When tetragonal PdVO$_{4}$ (I4$_{1}$md, tetragonal) is calculated with r2SCAN+U and HSE06 (remark: signs depend on the cell's orientation), the d15 coefficient is 1.0 pC/N, the d31 coefficient is -1.5 pC/N and the d33 coefficient is 2.2 pC/N. When hexagonal potassium silicofluoride (P6$_{3}$mc, hexagonal) is calculated with r²SCAN (remark: signs depend on the cell's orientation), the d15 coefficient is 0.5 pC/N, the d31 coefficient is 1.3 pC/N and the d33 coefficient is -0.6 pC/N. When NiCo4VS8 (R3m) is calculated with r2SCAN+U and HSE06 (remark: signs depend on the cell's orientation), the d11 coefficient is -4.2 pC/N, the d12 coefficient is -1.2 pC/N, the d13 coefficient is 3.2 pC/N, the d15 coefficient is -5.0 pC/N, the d24 coefficient is -1.9 pC/N and the d26 coefficient is -6.8 pC/N. When LiBO2 (I-42d) is calculated with r²SCAN (remark: signs depend on the cell's orientation), the d14 coefficient is 0.4 pC/N and the d36 coefficient is 11.4 pC/N.